formula & space group & theory & remark & result & measured \\
\hline
tetragonal Fe$_5$Pt$_4$Au & P4/nmm & r²SCAN & the magnetic order is undecided & largest site-resolved magnetic moment 3.30 Bohr magnetons; net magnetization 0.00 T; absolute spin polarisation at the Fermi level 0.00 %; energy change from FM to the most stable non-FM ordering -2 meV per magnetic atom & - \\
monoclinic Ti$_{10}$O$_{19}$ & C2/m & r²SCAN & the magnetic order is undecided & largest site-resolved magnetic moment 0.08 Bohr magnetons; net magnetization 0.01 T; absolute spin polarisation at the Fermi level 30 %; energy change from FM to the most stable non-FM ordering 1 meV per magnetic atom & - \\
trigonal Sc$_2$TaC$_3$ & P-3m1 & r²SCAN & the magnetic order is undecided & largest site-resolved magnetic moment 0.17 Bohr magnetons; net magnetization 0.04 T; absolute spin polarisation at the Fermi level 5 %; energy change from FM to the most stable non-FM ordering 2 meV per magnetic atom & - \\
orthorhombic ThMn$_2$SiC & Cmcm & SCAN & - & largest site-resolved magnetic moment 2.61 Bohr magnetons; net magnetization 0.00 T; absolute spin polarisation at the Fermi level 0.00 %; energy change from FM to the most stable non-FM ordering -188 meV per magnetic atom & - \\
tetragonal MnFe$_2$Co & I4/mmm & r²SCAN & - & largest site-resolved magnetic moment 3.55 Bohr magnetons; net magnetization 0.69 T; absolute spin polarisation at the Fermi level 34 %; energy change from FM to the most stable non-FM ordering -36 meV per magnetic atom & - \\
monoclinic Co$_5$Ga$_4$Ge & C2/m & r²SCAN & - & largest site-resolved magnetic moment 0.84 Bohr magnetons; net magnetization 0.00 T; absolute spin polarisation at the Fermi level 0.00 %; energy change from FM to the most stable non-FM ordering -14 meV per magnetic atom & - \\
TmMnFe5Sn6 & Cmm2 & r²SCAN & 4f moments left out & largest site-resolved magnetic moment 3.44 Bohr magnetons; net magnetization 0.00 T; absolute spin polarisation at the Fermi level 0.00 %; energy change from FM to the most stable non-FM ordering -15 meV per magnetic atom & - \\
rhombohedral La$_2$Co$_7$ & - & r²SCAN & - & largest site-resolved magnetic moment 1.88 Bohr magnetons; net magnetization 0.81 T; absolute spin polarisation at the Fermi level 69 %; energy change from FM to the most stable non-FM ordering 13 meV per magnetic atom & La2Co7 (P63/mmc): saturation moment per atom = 0.733 μB \\
orthorhombic SrGdCuSe$_3$ & Pnma & r2SCAN+rVV10 & the magnetic order is undecided & largest site-resolved magnetic moment 6.98 Bohr magnetons; net magnetization 0.00 T; energy change from FM to the most stable non-FM ordering -1 meV per magnetic atom & - \\
tetragonal Ba$_{38}$LaMoBi$_{16}$O$_{16}$ & I4/mmm & r2SCAN+rVV10 & - & largest site-resolved magnetic moment 2.20 Bohr magnetons; net magnetization 0.00 T; energy change from FM to the most stable non-FM ordering -13 meV per magnetic atom & - \\
orthorhombic Ni$_2$Pt$_3$Hg$_2$ & Cmmm & r²SCAN & the magnetic order is undecided & largest site-resolved magnetic moment 1.03 Bohr magnetons; net magnetization 0.29 T; absolute spin polarisation at the Fermi level 60 %; energy change from FM to the most stable non-FM ordering 0.0 meV per magnetic atom & - \\
rhombohedral Sc$_2$MnCo$_3$ & R-3m & r²SCAN & - & largest site-resolved magnetic moment 3.18 Bohr magnetons; net magnetization 0.86 T; absolute spin polarisation at the Fermi level 39 %; energy change from FM to the most stable non-FM ordering 118 meV per magnetic atom & - \\
orthorhombic LaMnTi$_2$O$_6$ & Pmc2$_1$ & r²SCAN & - & largest site-resolved magnetic moment 4.15 Bohr magnetons; net magnetization 0.41 T; absolute spin polarisation at the Fermi level 100 %; energy change from FM to the most stable non-FM ordering -18 meV per magnetic atom & - \\
monoclinic ScHf$_2$Ge$_4$VSe$_{12}$ & Pm & r2SCAN+rVV10 & the magnetic order is undecided & largest site-resolved magnetic moment 1.19 Bohr magnetons; net magnetization 0.00 T; absolute spin polarisation at the Fermi level 0.00 %; energy change from FM to the most stable non-FM ordering -4 meV per magnetic atom & - \\
rhombohedral BaNi$_3$CoO$_8$ & R-3m & r2SCAN+U & the magnetic order is undecided & largest site-resolved magnetic moment 0.53 Bohr magnetons; net magnetization 0.07 T; absolute spin polarisation at the Fermi level 100 %; energy change from FM to the most stable non-FM ordering 0.8 meV per magnetic atom & - \\
monoclinic Mn$_2$Cu & C2/m & r²SCAN & - & largest site-resolved magnetic moment 3.64 Bohr magnetons; net magnetization 0.00 T; absolute spin polarisation at the Fermi level 0.00 %; energy change from FM to the most stable non-FM ordering -219 meV per magnetic atom & - \\
orthorhombic K$_3$BaTcSb$_3$F$_{24}$ & Pmm2 & r²SCAN & the magnetic order is undecided & largest site-resolved magnetic moment 1.71 Bohr magnetons; net magnetization 0.07 T; energy change from FM to the most stable non-FM ordering -1 meV per magnetic atom & - \\
orthorhombic Ti$_5$IrO$_{12}$ & Cmmm & r2SCAN+U & - & largest site-resolved magnetic moment 0.33 Bohr magnetons; net magnetization 0.00 T; absolute spin polarisation at the Fermi level 0.00 %; energy change from FM to the most stable non-FM ordering -25.3 meV per magnetic atom & - \\
tetragonal Cu$_4$Mg$_7$PtAl$_4$Se$_{16}$ & P-4 & r²SCAN & - & largest site-resolved magnetic moment 0.70 Bohr magnetons; net magnetization 0.00 T; energy change from FM to the most stable non-FM ordering -53 meV per magnetic atom & - \\
tetragonal Sc$_{16}$AuGe$_{11}$ & P-4 & r²SCAN & the magnetic order is undecided & largest site-resolved magnetic moment 0.11 Bohr magnetons; net magnetization 0.03 T; absolute spin polarisation at the Fermi level 17 %; energy change from FM to the most stable non-FM ordering 4 meV per magnetic atom & - \\
monoclinic iron(II) metasilicate & P2$_1$/c & r²SCAN & - & largest site-resolved magnetic moment 3.47 Bohr magnetons; net magnetization 0.00 T; energy change from FM to the most stable non-FM ordering -2 meV per magnetic atom & - \\
inverse Heusler Mn$_2$CoSi & F-43m & r²SCAN & - & largest site-resolved magnetic moment 3.08 Bohr magnetons; net magnetization 0.78 T; absolute spin polarisation at the Fermi level 100 % & - \\
rhombohedral Al$_3$VO$_6$ & R-3 & r²SCAN & the magnetic order is undecided & largest site-resolved magnetic moment 1.45 Bohr magnetons; net magnetization 0.00 T & - \\
monoclinic Zr$_{12}$Sn$_2$TcSiO$_{32}$ & C2 & r²SCAN & the magnetic order is undecided & largest site-resolved magnetic moment 1.67 Bohr magnetons; net magnetization 0.07 T; energy change from FM to the most stable non-FM ordering 0.0 meV per magnetic atom & - \\
orthorhombic K$_4$RuSb$_3$F$_{24}$ & Pmmm & r²SCAN & the magnetic order is undecided & largest site-resolved magnetic moment 1.62 Bohr magnetons; net magnetization 0.07 T; energy change from FM to the most stable non-FM ordering -1 meV per magnetic atom & - \\
AcO & R3m & r2SCAN+rVV10 & - & largest site-resolved magnetic moment 0.15 Bohr magnetons; net magnetization 0.00 T; absolute spin polarisation at the Fermi level 11 % & - \\
tetragonal LaScGe & I4/mmm & r²SCAN & - & largest site-resolved magnetic moment 0.26 Bohr magnetons; net magnetization 0.15 T; absolute spin polarisation at the Fermi level 61 %; energy change from FM to the most stable non-FM ordering 8 meV per magnetic atom & - \\
Zr2Mn3Ge & R-3m & r²SCAN & - & largest site-resolved magnetic moment 3.29 Bohr magnetons; net magnetization 0.20 T; absolute spin polarisation at the Fermi level 18 %; energy change from FM to the most stable non-FM ordering -58 meV per magnetic atom & - \\
triclinic LiBa$_7$Ca$_8$(O$_2$)$_{16}$ & P1 & PBE0 & the magnetic order is undecided & largest site-resolved magnetic moment 0.30 Bohr magnetons & - \\
tetragonal Sc$_2$Ti$_3$Si$_4$ & P4$_1$2$_1$2 & r²SCAN & the magnetic order is undecided & largest site-resolved magnetic moment 0.16 Bohr magnetons; net magnetization 0.03 T; absolute spin polarisation at the Fermi level 10 %; energy change from FM to the most stable non-FM ordering 1 meV per magnetic atom & - \\
triclinic LiNb$_6$O$_{12}$ & P1 & r²SCAN & the magnetic order is undecided & largest site-resolved magnetic moment 0.14 Bohr magnetons; net magnetization 0.01 T; absolute spin polarisation at the Fermi level 6 % & - \\
alpha-manganese monoarsenide & P6$_3$/mmc & r²SCAN & - & largest site-resolved magnetic moment 3.74 Bohr magnetons; net magnetization 1.23 T; absolute spin polarisation at the Fermi level 8 %; energy change from FM to the most stable non-FM ordering 75 meV per magnetic atom & ordered moment = 3.5 μB (NiAs type, powder, for Mn, 130 K, magnetic form factor extrapolated to zero scattering vector, neutron diffraction), saturation magnetisation = 1.09 T (extrapolated to 0 K) \\